Simulation summary

## InGaZnO4 (amorphous, low density, 5.24 g/cm³), In atom (bonded to 6 O; to 5 O without the defect; 1.99 Å from the defect) at an O vacancy (charge +2; the missing O was bonded to 2 In and 1 Zn; nearest metals In at 2.0 Å, In at 2.1 Å, Zn at 2.3 Å, Ga at 3.1 Å and Zn at 3.2 Å)
r2SCAN results
remark: not checked against measurements; a learned potential made the glass; includes a lasting rearrangement of the glass; without the cell's charged background, about 0.2 eV higher per unit of positive charge; with the core hole its sign may differ
initial-state In 1s binding energy relative to the average for indium in the defect-free film: 0.48 eV
In 1s binding energy shift in the initial-state approximation, relative to the same atom without the defect: 0.33 eV